Simulation summary

Task: estimate the MS1 result for a neutral iridium-on-tungsten antisite defect (Ir(W)) in NbWIr2 (Pmmm) (simulation box of 32 atoms).
Answer: average DOS within approximately ±0.4 eV of the Fermi level 0.660 states/eV per atom

Q: What does DFT-HSE06 give for a neutral missing oxygen atom (v(O)) in MgCu6O8 (Fm-3m) (simulation box of 30 atoms)?
A: The average DOS within approximately ±0.4 eV of the Fermi level is 0.325 states/eV per atom.

Task: estimate the DFT-PBEsol result for Cs2NbClI5 (I4mm).
Answer: average DOS within approximately ±0.4 eV of the Fermi level 0.753 states/eV per atom

Task: estimate the DFT-r2SCAN result for a selenium atom occupying an antimony lattice site (Se(Sb)) (next to 4 Ga) in Ga3Al2P3Sb2 (R3m) (1/8 substitution).
Answer: average DOS within approximately ±0.4 eV of the Fermi level 0.160 states/eV per atom

Task: estimate the DFT-r2SCAN result for a neutral ruthenium-on-tungsten antisite defect (Ru(W)) in Ta2WRu (Fm-3m) (simulation box of 32 atoms).
Answer: average DOS within approximately ±0.4 eV of the Fermi level 0.442 states/eV per atom

Task: estimate the mTASK result for Ba5Bi3 (P63/mcm).
Answer: average DOS within approximately ±0.4 eV of the Fermi level 0.250 states/eV per atom

Q: What does SOGGA give for a titanium atom occupying a vanadium lattice site (Ti(V)) (site 4 of 4) in V15Rh (Pm-3m) (1/30 substitution)?
A: The average DOS within approximately ±0.4 eV of the Fermi level is 1.446 states/eV per atom.

Q: What does DFT (LDA) give for an iron atom occupying a platinum lattice site (Fe(Pt)) (13-fold site) in Mg5Pt6Al (Immm) (1/12 substitution)?
A: The average DOS within approximately ±0.4 eV of the Fermi level is 0.347 states/eV per atom, the spin polarisation in the vicinity of the Fermi level is -30.62 %, the M_tot per cell is 2.09 Bohr magnetons and the largest atomic spin magnetic moment is 2.340 Bohr magnetons.

Q: What does DFT-r2SCAN give for a neutral missing tellurium atom (v(Te)) (next to 2 Ni) in NiSnTe4 (P2/m) (simulation box of 24 atoms)?
A: The average DOS within approximately ±0.4 eV of the Fermi level is 0.476 states/eV per atom.

Task: estimate the r²SCAN+rVV10 result for Zr9Mo3PdRh5 (P312) (far pair).
Answer: average DOS within approximately ±0.4 eV of the Fermi level 0.566 states/eV per atom

Task: estimate the DFT-PBEsol result for F substituting for O in La5Si3O (Fmmm) (1 in 4) (remark: doubtful: the cells may differ in a second way, such as a distortion that only some of them made, so their differences needn't come from the stated change).
Answer: average DOS within approximately ±0.4 eV of the Fermi level 0.846 states/eV per atom

Task: estimate the AM05 result for TaPd2 (Immm).
Answer: average DOS within approximately ±0.4 eV of the Fermi level 0.592 states/eV per atom

Q: What does DFT-PBEsol give for In4Ga2Sb5P (C2)?
A: The average DOS within approximately ±0.4 eV of the Fermi level is 0.537 states/eV per atom and the formation energy referenced to the C2/m phases of In2GaSb3 and In2GaP3 is 2.011 meV/atom.

Q: What does DFT-r2SCAN give for a neutral Cl-on-Tc antisite in TcF2Cl2 (Cmmm) (30-atom cell)?
A: The average DOS within approximately ±0.4 eV of the Fermi level is 0.818 states/eV per atom.

Q: What does DFT-PBEsol give for HfFeB4 (Cmmm)?
A: The average DOS within approximately ±0.4 eV of the Fermi level is 0.346 states/eV per atom.

Q: What does DFT-PBEsol give for a lead atom occupying a gallium lattice site (Pb(Ga)) (8-fold site) in Zr5Ga4 (P6_3/mcm) (1/16 substitution)?
A: The average DOS within approximately ±0.4 eV of the Fermi level is 0.917 states/eV per atom.

Q: What does AM05 give for a neutral missing ruthenium atom (v(Ru)) in Ru2BiO6 (P-31m) (simulation box of 27 atoms)?
A: The average DOS within approximately ±0.4 eV of the Fermi level is 0.643 states/eV per atom.

Q: What does DFT-r2SCAN give for TiPd2 (I4/mmm)?
A: The average DOS within approximately ±0.4 eV of the Fermi level is 0.594 states/eV per atom.

Q: What does DFT-PBEsol give for a neutral niobium-on-rhodium antisite defect (Nb(Rh)) in Nb6RhAu (Pm-3) (simulation box of 32 atoms)?
A: The average DOS within approximately ±0.4 eV of the Fermi level is 0.948 states/eV per atom.

Q: What does DFT-PBEsol give for Nb5Ni4P4 (P-1)?
A: The average DOS within approximately ±0.4 eV of the Fermi level is 0.495 states/eV per atom.

Task: estimate the DFT-HSE06 result for a neutral C interstitial in Nb5S2 (P-1) (28-atom cell).
Answer: average DOS within approximately ±0.4 eV of the Fermi level 0.531 states/eV per atom

Q: What does DFT-r2SCAN give for a neutral missing hafnium atom (v(Hf)) (site 1 of 5) in Hf12ZrAl3 (P4/mmm) (simulation box of 32 atoms)?
A: The average DOS within approximately ±0.4 eV of the Fermi level is 0.952 states/eV per atom.

Task: estimate the DFT-PBEsol result for Sb5Se8 (F-43m).
Answer: average DOS within approximately ±0.4 eV of the Fermi level 0.254 states/eV per atom, arithmetic mean of the Voigt and Reuss shear moduli 3.99 GPa, Hill Young's modulus EH 11.48 GPa, elastic modulus C11 37.77 GPa, elastic modulus C12 27.66 GPa and elastic modulus C44 3.40 GPa

Q: What does mBEEF give for Sr2Au2Ge3 (Cmcm)?
A: The average DOS within approximately ±0.4 eV of the Fermi level is 0.323 states/eV per atom.

Q: What does TM give for a tin atom occupying an indium lattice site (Sn(In)) (site 2 of 2) in Ti4AuIn3 (P4/mmm) (1/12 substitution)?
A: The average DOS within approximately ±0.4 eV of the Fermi level is 0.924 states/eV per atom.

Task: estimate the r²SCAN+SOC result for a germanium atom occupying an aluminum lattice site (Ge(Al)) in InAlTe3 (R3m) (1/7 substitution).
Answer: average DOS within approximately ±0.4 eV of the Fermi level 0.272 states/eV per atom

Task: estimate the DFT (LDA) result for a cadmium atom occupying a gallium lattice site (Cd(Ga)) (next to 1 Ga, 5 Hf and 3 Zn) in Hf3ZnGa3 (C2/m) (1/18 substitution).
Answer: average DOS within approximately ±0.4 eV of the Fermi level 0.522 states/eV per atom

Task: estimate the DFT-PBEsol result for FeW7B4 (C2/m) (close dopant pair).
Answer: average DOS within approximately ±0.4 eV of the Fermi level 0.551 states/eV per atom, spin polarisation in the vicinity of the Fermi level -12.32 %, M_tot per cell 2.827 Bohr magnetons, largest atomic spin magnetic moment 1.457 Bohr magnetons and pair interaction energy (negative = attractive) 0.141 eV

Task: estimate the WC result for fluorite-type PtIn2 (remark: doubtful: the k-mesh, or the interpolation on it, may be too coarse).
Answer: average DOS within approximately ±0.4 eV of the Fermi level 0.422 states/eV per atom

Q: What does DFT-PBEsol give for a neutral missing silver atom (v(Ag)) (site 2 of 2) in Ag4Al3 (R3) (simulation box of 28 atoms)?
A: The average DOS within approximately ±0.4 eV of the Fermi level is 0.309 states/eV per atom.

Q: What does DFT (LDA) give for Cd substituting for Si in C40 TiSi2 (P6222) (5.56% Cd)?
A: The average DOS within approximately ±0.4 eV of the Fermi level is 0.519 states/eV per atom.

Task: estimate the DFT-PBEsol result for a neutral palladium-on-indium antisite defect (Pd(In)) in Sc4Pd3In (R-3m) (simulation box of 32 atoms).
Answer: average DOS within approximately ±0.4 eV of the Fermi level 0.734 states/eV per atom